bare cubic TaN(100), distorted, Sn atom (bonded to 4 N, and to N of the surface) of intact adsorbed Sn(NMe2)4, coverage 0.65 per nm² by r2SCAN ΔSCF on r2SCAN+rVV10 geometries (remark: not checked against measurements; the thin slab distorts; the surface is metastable, as it has a lower form; the slab is probably too thin, so it may be 0.4 eV off; at best metastable, as a reacted form is lower) → core-level Sn 3d5/2 binding-energy shift (relative to Sn bonded to 4 N in gaseous Sn(NMe2)4, after adding the adsorbate-free surface's work function) -1.47 eV, initial-state part of the Sn 3d5/2 shift (relative to Sn bonded to 4 N in gaseous Sn(NMe2)4, after adding the adsorbate-free surface's work function) 0.98 eV, final-state (screening) part of the Sn 3d5/2 shift (relative to Sn bonded to 4 N in gaseous Sn(NMe2)4, after adding the adsorbate-free surface's work function) -2.45 eV